DFT results

At the HSE06 ΔSCF on r2SCAN geometries level, a Zn atom (neighbours O at 1.91, 2.02, 2.06, 2.19 and 2.41 Å; nearest metal Ga at 2.79 Å) in amorphous InGaZnO4 of low density (5.53 g/cm³) (defect-free, quenched sample 1) (remark: not checked against measurements; a learned potential made the glass) shows a Zn 2p core-level shift (CLS) from the mean Zn binding energy in the pristine film of 0.18 eV.